formula, space group, system, theory, remark, result
oxygen vacancy with 2 incorporated fluorine atoms near the interface of amorphous Al2O3 on amorphous SiO2, -, "a-SiO2 side of interface 1, d = 1.7 Å", HISS, one site in one model; includes a wider rearrangement of the stack; involves a charge at which the stack's own anions bond to each other; its depth differs with its charge; the same calculation in HSE06 missed its lab check, transition level above valence band of amorphous Al2O3 (+2/+1) 1.05 eV
tetragonal germania, -, "molybdenum replacing germanium, spin-polarized, total moment 1 μB at charge state +1 and 2 μB at charge state 0", HISS, such values missed their lab check, vertical emission energy if radiative (electron capture at charge +1) 1.31 eV; vertical photoionization energy (electron release from charge 0) 3.19 eV; vertical emission energy if radiative (hole capture at charge 0) 1.85 eV; vertical photoionization energy (hole release from charge +1) 3.73 eV
amorphous phase of MgSiO3, -, "reaction Mg-O + H2 → Mg-H + H-O of one molecule with one Mg-O bond, site: one bond selected for low TS energy, length: 2.01 Å, attacked Mg neighbours: 4 O, leaving O neighbours: 1 Si + 3 Mg, angles to the bond at O: 88°, 91°, 122°", r²SCAN+rVV10, not checked against measurements; a learned potential made the glass; the search is unsure in glasses with a metal; includes a lasting rearrangement of the glass, energy of the molecule beside the bond before it reacts (relative to the free gas and the empty glass) 0.38 eV
(101) face of α-cristobalite SiO2 carrying 4.9 OCH3 per nm², -, "etch step (*O)3Si(OCH3) + HCl(g) → (*O)3SiCl + CH3OH(g) (HCl replacing OCH3), simulation box with 1.63 nm² in-plane area", HSE06-D3(BJ)//r²SCAN+rVV10, -, "lowest unoccupied level of the slab (after the step, with any gaseous product gone, relative to vacuum) -0.62 eV"
"hydroxylated anatase TiO2(001), with 4.7 terminal OH per nm²", -, "surface O atom (bonded to 2 Ti, and to Zr of the adsorbate; 1.2 Å below the adsorbate-free surface's top heavy atom; one of 2 alike) beside intact adsorbed ZrCl4, coverage 0.78 per nm²", HSE06 ΔSCF on r²SCAN+rVV10 geometries, "its lab check passed, but had no case like this; the real surface's full reconstruction is left out", "core-level O 1s binding energy (from the vacuum level of the adsorbate-free surface, calibrated to one measured line) 535.55 eV; core-level O 1s binding-energy shift (relative to the substrate's own line) -0.21 eV"
clean InN(000-1)-2×2 with In adatoms, -, "reaction Ga(C2H5)3(g) → Ga(C2H5)2* + C2H5* (dissociative adsorption; Ga(C2H5)2 goes to the N rest atom and C2H5 to the In adatom) at an adatom and the nearest rest atom (bare In and bare N), 1.30 nm² cell", RPBE//r²SCAN+rVV10, r2SCAN+rVV10 missed its lab check on barriers; a barrierless path may exist; a lower path may exist, activation barrier (from the adsorbed state) 0.05 eV; transition-state energy (relative to the separated reactants) -0.52 eV; reverse barrier 1.31 eV
Co(CO)2 adsorbed on Al/Co-terminated CoAl(110) precovered with 13.2 Al per nm², -, 0.91 nm² cell, r²SCAN+rVV10//rev-vdW-DF2, the same calculation in rev-vdW-DF2 missed its lab check on clean surfaces; the slab's lower magnetic state isn't used, "formation energy (against Co(s), CH4(g), H2O(g) and H2(g)) 2.08 eV"
Sb diffusion along the symmetric tilt grain boundary of hcp Ru with boundary plane (10-12) and tilt axis [1-210], -, -, RPBE, the same calculation in r2SCAN missed its lab check, "activation energy including any defect formation (along [1-210]) 3.21 eV; activation energy including any defect formation (along [10-1-1]) 3.66 eV; activation energy in the easiest direction minus the bulk's -1.18 eV; activation energy in the easiest direction minus the bulk's, plus the segregation energy -1.56 eV"
hexagonal lanthana, P-3m1, "bismuth replacing lanthanum, charge +1, spin 1/2, about C3v symmetry, nucleus: La with 7 O at 2.35 to 2.71 Å, 2.48 Å from the atom with the most spin, mean of 6 alike", HSE06, this charge is never the stable one; the isotropic part lacks core polarization, isotropic ¹³⁹La hyperfine coupling a -0.47 MHz; axial ¹³⁹La hyperfine coupling b (A∥ = a + 2b) 1.36 MHz
sapphire (aluminum oxide), -, "interstitial carbon, charge-state-specific ground-state geometry", DD-r²SCAN, a doubtful state; not checked against measurements, "relaxation volume (charge -2, Fermi level at the valence band top) 14.8 Å³; relaxation volume (charge -2, Fermi level at the conduction band bottom) -1.3 Å³; slope of the formation energy with tensile biaxial strain in the (001) plane (charge -2, Fermi level at the valence band top) -681 meV/%; slope of the formation energy with tensile strain under uniaxial stress along [100] (charge -2, Fermi level at the valence band top, minimum over orientations) -268 meV/%; slope of the formation energy with tensile strain under uniaxial stress along [100] (charge -2, Fermi level at the valence band top, maximum over orientations) -218 meV/%"
amorphous In-Ga oxide (In:Ga = 2:1), -, "O atom (bonded to 2 In and 2 Ga at 1.97 to 2.19 Å), defect-free, quenched sample 5", LAK on r²SCAN geometries, such values missed their lab check; a learned potential made the glass, quadrupole coupling C_Q of ¹⁷O 2.85 MHz
4H-silicon carbide, P63mc, "complex of vanadium replacing silicon and sulfur replacing carbon, 4H polytype, charge 0, spin 3/2, on the quasi-cubic site of C and the quasi-cubic site of Si, about Cs symmetry, nucleus: Si with 4 C at 1.83 to 1.93 Å, 2.71 Å from the atom with the most spin, mean of 2 alike", HSE06, the isotropic part lacks core polarization, isotropic ²⁹Si hyperfine coupling a -8.31 MHz; axial ²⁹Si hyperfine coupling b (A∥ = a + 2b) -0.42 MHz
bixbyite yttria, -, "complex of fluorine replacing oxygen and fluorine replacing oxygen, q = 0", r2SCAN, such values missed their lab check, "initial-state O 1s binding-energy shift from the perfect crystal (one atom 2.7 Å from the defect's centre, the lower in value of 2 sorts there) -0.07 eV; initial-state O 1s binding-energy shift from the perfect crystal (one atom 2.7 Å from the defect's centre, the higher in value of 2 sorts there) 0.19 eV; initial-state O 1s binding-energy shift from the perfect crystal (one atom 2.9 Å from the defect's centre) -0.21 eV; initial-state O 1s binding-energy shift from the perfect crystal (mean over 2 atoms 3.6 Å from the defect's centre) -0.14 eV; initial-state O 1s binding-energy shift from the perfect crystal (one atom 4.0 Å from the defect's centre) 0.12 eV; initial-state O 1s binding-energy shift from the perfect crystal (one atom 4.4 Å from the defect's centre) 0.10 eV"
clean (001) face of TiSi2 in the C54 structure, -, "N atom (bonded to 2 C and Ta; N-C 1.45 Å, N-Ta 1.98 Å) of intact adsorbed Ta(NMe2)5, adsorbed at a surface density of 0.64 × 10¹⁴ per cm²", r²SCAN on r²SCAN+rVV10 geometries, "the thin slab distorts; the surface is metastable, as it has a lower form; at best metastable, as a reacted form is lower; the hole is probably overscreened in this small cell; a charge-transfer final state, so the main line may lie higher", "Bader charge of N (with the core hole, counting its charge) -1.18 e; adsorbate's gain of Bader electrons with the core hole (which overstates the charge transfer) 0.51"
reaction Rh(MeCp)* → Rh(cyclo[C(CH2)CHCHCHCH])* + H* on Rh(211) precovered with 5.6 O per nm², -, slab area 1.07 × 10⁻¹⁴ cm² per cell, r²SCAN+rVV10//rev-vdW-DF2, the same calculation in rev-vdW-DF2 missed its lab check on clean surfaces' barriers; the search may have missed a lower arrangement of the layer; the slab's lower magnetic state isn't used; it binds differently on the clean surface, "energy of the transition state less that on the clean surface, both relative to the gas 0.84 eV"
amorphous indium gallium zinc oxide with an atomic ratio of In:Ga:Zn = 1:2:1, -, "Ga atom (bonded to 5 O; 2.77 Å from the defect) (the higher in coupling of 2 such) at interstitial H (charge +1; as a hydroxyl; nearest metals Ga at 2.3 Å, In at 2.6 Å, Ga at 2.8 Å, Ga at 2.8 Å and Ga at 2.9 Å)", HSE06 on r²SCAN geometries, such values missed their lab check; a learned potential made the glass, quadrupole coupling C_Q of ⁷¹Ga -20.9 MHz